Simulation summary

Task: estimate the RPBE result for antifluorite Li2Te in Fm-3m.
Answer: computed minimum vertical band gap 3.124 eV